formula	case	theory	remark	result
O vacancy near the interface of amorphous HfO$_{2}$ on monolayer WSe$_{2}$	6.3 Å deep in amorphous HfO$_{2}$ from interface 1, site coordinated to 3 Hf, E$_{F}$ = 0 measured from the VBM of 1L WSe$_{2}$, molecular O$_{2}$ reference	r2SCAN+rVV10	one site in one model; a nearby site is lower; a lower state of another sort isn't counted; includes a wider rearrangement of the stack; not converged with the cell's size; a lower structure may be missing; not checked against measurements	E^f (q = +2) 3.16 eV
CCCHCC on the Al-precovered (14.3 atoms nm⁻²), Al/Co-terminated CoAl(110) surface	lateral cell area: 0.91 nm²	RPBE//rev-vdW-DF2	the same calculation in rev-vdW-DF2 missed its lab check on clean surfaces; the surface itself rearranges	formation energy with CH$_{4}$(g) and H$_{2}$(g) as reference states 9.07 eV; ΔE$_{ads}$ relative to the clean surface (positive = weaker adsorption) 0.61 eV
SiCH3 surface species on ScSi(010) with Sc and Si in the topmost layer (axis lengths c < a < b)	-	r2SCAN+rVV10//rev-vdW-DF2	the same calculation in rev-vdW-DF2 missed its lab check	formation energy relative to CH$_{4}$(g), SiH$_{4}$(g) and H$_{2}$(g) -0.12 eV
lanthanum in place of silicon close to where SiO$_{2}$ meets the polar surfaces of the 4H polytype of SiC	3.0 Å into the amorphous SiO2 from interface 2, the C face, (000-1), of 4H-SiC against SiO2, at a site bonded to 1 C + 3 O, Fermi level at the VBM of 4H-SiC, against double hcp La and Si	HISS	one site in one model; includes a wider rearrangement of the stack; not converged with the cell's size; a hybrid's energy for a metal is a doubtful reference; not checked against measurements	E^f (q = +1) -0.68 eV